| Crystal | Symmetry | System | Method | Remark | Result |
|---|---|---|---|---|---|
| low-density amorphous InGaZnO4 (5.53 g/cm³) | - | In atom (bonded to 5 O at 2.08 to 2.17 Å), defect-free, quenched sample 6 | r2SCAN with semicore states | such values missed their lab check, which had only other elements; a learned potential made the glass; the sign means little, as η is near 1 | QCC C_Q for In-115 151 MHz |
| tetragonal (P42/nmc) ZrO2 with Ca on 3.12% of the cation sites, compensating vacancies on 1.56% of the O sites and uncompensated vacancies on 1.56% of the O sites | - | stress-free, one quasi-random Zr31CaO62 cell | HSE06 on r2SCAN+rVV10 geometries | not checked against measurements | HOMO offset relative to the polar orthorhombic Pca2_1 phase, with levels aligned at the anions 0.68 eV; CBO with respect to the polar Pca21 phase, aligned at the anions 0.55 eV |
| clean NiSi(010) (Pnma setting, b the shortest axis) | - | C atom (in C10H10Ru; bonded to H, 2 C and Ru; one of 8 alike) of reacted RuCp2 (rearranged), coverage 0.89 per nm² | RPBE ΔSCF on r2SCAN+rVV10 geometries | its lab check passed, but had no case like this; the thin slab distorts; the surface is metastable, as it has a lower form; other products may be lower | C 1s binding energy (referenced to the Fermi level, calibrated to one measured line) 285.36 eV |
| clean W(110) versus hydroxylated monoclinic ZrO2(-111) with bridging OH at 4.5 per nm² | - | initial uptake of tetrakis(dimethylamido)hafnium after the inhibitor 3-hexyne (100 Pa; a full layer wherever it stays), precursor at 10 Pa | transition-state theory on rev-vdW-DF2//r2SCAN+rVV10 (no better than guessing on published processes) | this method missed its lab check on sticking probabilities; first steps on ideal surfaces, not a film's selectivity; this approach missed its lab check on selectivity; uptake on W(110) is rough; uptake on ZrO2 is rough | log10 of the uptake rate ratio of W(110) to ZrO2 at 150 °C -23.7; log10 of the uptake rate ratio of W(110) to ZrO2 at 250 °C -21.2; log10 of the uptake rate ratio of W(110) to ZrO2 at 350 °C -19.5 |
| Ni(111) with adsorbed CCHCHCHCO | - | - | optB88-vdW//rev-vdW-DF2 | the same calculation in rev-vdW-DF2 missed its lab check | ΔE_f (vs. CH4(g), H2O(g), H2(g)) 5.77 eV |
| monoclinic ZrO2 | - | vacancy-mediated Nb diffusion on the Zr sublattice, path: the lowest for long-range travel along one line, charge -3 | DFT-HSE06 | not checked against measurements | migration energy 3.17 eV |
| α-cristobalite SiO2(101) with 4.9 single silanols per nm² | - | reaction O-H* + SiMe3(NMe2) + NH3 → O-SiMe3* + HNMe2 + NH3 (first ligand exchange), 1.63 nm² cell | r2SCAN+rVV10 | not checked against measurements | coadsorption energy of the two molecules prior to reaction (negative when bound) -1.64 eV; reaction energy ΔE, separated reactants → separated products -0.92 eV; E_rxn at the most stable site found (separated products vs. separated reactants) -1.01 eV; reaction energy from separated reactants to adsorbed products, before desorption -2.21 eV; desorption energy E_des of both volatile products 1.29 eV |
| surface reaction CH3C(CH2)OH(ads) + O(ads) → CH3C(CH)OH(ads) + OH(ads) on Ru(0001) | - | - | harmonic transition-state theory on RPBE//rev-vdW-DF2 | - | 200 °C forward rate constant per site at unit coverages, log10(k/s⁻¹) -0.1; 300 °C forward rate constant per site at unit coverages, log10(k/s⁻¹) 2.2; 400 °C forward rate constant per site at unit coverages, log10(k/s⁻¹) 3.9; log10 of the reverse reaction rate per site in s⁻¹ at unit coverages and 300 °C 4.3 |
| first transition state in the aqueous cleavage of the Si-Cl bond of Si(OSiH3)3-Cl (a cluster model of SiO2 with leftover Cl) by F⁻ | - | 3 further explicit waters, etchant at 1 mol/L, associative path; at this point: Si-F forms | B3LYP-D4/C-PCM | - | d(Si–Cl) for the bond to the leaving group 2.134 angstrom; magnitude of the unstable-mode frequency 111 cm-1; d(Si–F) of the forming bond 2.339 angstrom; angle between the incoming and leaving groups at the reaction center 177 deg |
| clean InAs (110) | - | reaction Sb (adatom) + As (top layer) → Sb (top layer) + As (adatom) (an adatom's exchange into the top layer), 1.57 nm² cell | HSE06-D3(BJ)//r2SCAN+rVV10 | not checked against measurements; a lower path may exist | barrier height 0.90 eV; reverse activation energy 0.53 eV |
| alpha-Al2O3 | R-3c, No. 167 | defect pair of an Al monovacancy and Al-site Si, charge -1, spin 1/2, about C1 symmetry, nucleus: O with 3 Al at 1.87 to 1.99 Å, with the most spin | r2SCAN on HSE06 geometries | in a test radical the isotropic part was over 25% off the all-electron value | isotropic ¹⁷O HFCC -92.3 MHz; ¹⁷O dipolar hyperfine coupling T (A∥ = a_iso + 2T) -110 MHz |
| the aqueous cleavage of the Si-O bond of Si(OSiH3)2F-OSiH3 (a cluster model of SiO2) by water (helped by ethylenediamine) | - | 3 further explicit waters, etchant at 1 mol/L, associative path | ωB97M-V/SMD//B3LYP-D4 | this method missed its lab check | relative electronic energy of the pre-reactive complex (separated reactants set to zero) -32.8 kJ mol⁻¹; ΔE_el(separated reactants → TS1, Si–O formation + H transfer) -24.5 kJ mol⁻¹; electronic energy of INT1 (adduct) relative to the isolated reactants -92.4 kJ mol⁻¹; electronic energy of TS2 (H transfer) relative to the separated reactants -62.9 kJ mol⁻¹; electronic energy of the addition intermediate Int2 relative to the separated-reactant asymptote -64.1 kJ mol⁻¹; electronic energy of TS3 (Si-O bond cleavage) relative to the separated reactants -48.1 kJ mol⁻¹ |
| pair of neutral C and Ne atoms in vacuum | - | lowest electronic state found, the interaction energy over the bare nuclei's repulsion | scalar-relativistic r2SCAN | not checked against measurements | Coulomb screening factor for atoms 0.07 Å apart 0.641; Coulomb screening factor for atoms 0.1 Å apart 0.548; Coulomb screening factor for atoms 0.125 Å apart 0.482; Coulomb screening factor for atoms 0.15 Å apart 0.424; Coulomb screening factor for atoms 0.2 Å apart 0.336; Coulomb screening factor for atoms 0.25 Å apart 0.276 |
| a-HfO2-coated MoS2 monolayer | - | O atom (bonded to 5 Hf at 2.10 to 2.71 Å; 4.4 Å from the defect's centre; 4.7 Å into the amorphous HfO2 from the interface) at an O vacancy (charge +2; 2.1 Å into the amorphous HfO2 from the interface) in a stack | HSE06 ΔSCF on HSE06+D3(BJ) geometries | atoms' shifts narrowly missed their lab check; one small model of the interface | O 1s CLS vs. the same atom with the defect absent 0.42 eV |
| pair of neutral Ar and Zn atoms in vacuum | - | lowest electronic state found, spin-unrestricted | scalar-relativistic r2SCAN | - | expectation value of the S² operator with the atoms 1.1 Å apart 0.00; expectation value of the S² operator with the atoms 1.2 Å apart 0.00; expectation value of the S² operator with the atoms 1.3 Å apart 0.00; expectation value of the S² operator with the atoms 1.4 Å apart 0.00; expectation value of the S² operator with the atoms 1.5 Å apart 0.00; expectation value of the S² operator with the atoms 1.6 Å apart 0.00 |
| gaseous dmbd | - | name: 2,3-dimethyl-1,3-butadiene | ωB97X-D3(BJ) | - | zero-point energy E_ZP 3.890 eV |
| dimerized Si(100)-(2×1) with one terminal Si-F bond per dimer atom | - | etch step (*Si)CF3 + HF(g) → *SiF + CHF3(g) (HF breaking the last C-Si back bond; once the site has reacted with 2 F2; C in place of the reacting Si atom), 1.18 nm² cell | r2SCAN+rVV10 | - | ZPE correction to the activation energy from the adsorbed state -0.11 eV; zero-point energy correction to the TS energy with respect to the isolated reactants -0.05 eV; zero-point energy correction to the adsorption energy prior to reaction 0.06 eV |
| self-trapped holes (peroxide, charge state +2) in amorphous Ga-Zn-O (Ga:Zn = 1:1) | - | on atoms within a few Å of an O site at the top of the valence band, originally bonded to Ga at 1.81 Å, Zn at 1.88 Å, Zn at 1.96 Å | DD-PBE0 | a learned potential made the glass; not checked against measurements, and a related check on crystals missed; one site in one model; includes a lasting rearrangement of the glass | charge-state transition level (0/+2) under the CBM 2.86 eV; charge-state transition level (0/+2) referenced to the VBM 1.58 eV |
| clean Si0.5Ge0.5(001)-2×1 | - | reaction Si2H6(g) → Si2H5* + H* (dissociative adsorption) at the two atoms of one dimer (bare Si and bare Si), 2.46 nm² cell | r2SCAN+rVV10 | one random arrangement of the alloy | Si-Si internuclear distance across the new bond in the optimized product structure 2.34 angstrom; length of the newly formed H-Si bond in the product 1.49 angstrom |
| ZrO2 (polar orthorhombic Pca2₁) doped with Y on 6.25% of the cation sublattice and charge-balanced by vacancies on 1.56% of O sites | - | clamped to the polar phase's (111) plane at +2% biaxial strain, in its own lowest orientation, one quasi-random Zr30Y2O63 cell | DFT-PBEsol | not checked against measurements | short lattice constant of the pseudocubic cell 5.108 angstrom; intermediate pseudo-cubic cell parameter 5.131 angstrom; long-axis lattice parameter of the pseudocubic cell 5.303 angstrom |
| one tin atom incorporated on the tantalum sublattice of TaSi2 at 0.8 Å below the silicon-terminated (10-12) face | - | Sn relaxes off the site | rev-vdW-DF2 | this method missed its lab check on pure metals | formation energy of substitutional Sn on the Ta site (relative to bulk solid α-Sn and Ta) 1.52 eV |
| amorphous In-Ga-Zn-O (In:Ga:Zn = 4:2:3) | - | In atom (bonded to 5 O; to 4 O without the defect; 3.15 Å from the defect) at interstitial H (charge -1; as H on metal; nearest metals In at 1.8 Å, In at 2.2 Å, Zn at 2.4 Å, In at 2.5 Å and In at 3.1 Å) | DFT-r2SCAN | not checked against measurements; a learned potential made the glass; usually not the lowest form at this charge; without the cell's charged background, about 0.2 eV higher per unit of positive charge; with the core hole its sign may differ | In 1s BE shift (initial state only) vs. mean In BE of the defect-free film -0.16 eV; initial-state indium 1s core-electron binding energy minus that of the same atom without the defect -0.26 eV |
| pristine (001) facet of monoclinic-phase HfO2 | - | ordered monolayer of the thiol C8H18S (R-SH → RS* + H*, R = octyl, H* on a surface anion), 2.53 molecules per nm², 2 per cell | BEEF-vdW on rev-vdW-DF2 geometries | this kind of calculation missed its lab check; such changes were mostly too negative; includes a rearrangement of the surface | change in work function after coating, taken as the vacuum-level step with band bending neglected -0.48 eV |
| C2H6* dissociation to 2 CH3* on the Si termination of CoSi2(111) | - | - | r2SCAN+rVV10//rev-vdW-DF2 | the same calculation in rev-vdW-DF2 missed its lab check; only an estimate, as no saddle converged | E_a from the adsorbed reactant 2.41 eV; apparent activation energy relative to the gas-phase reactant 2.20 eV |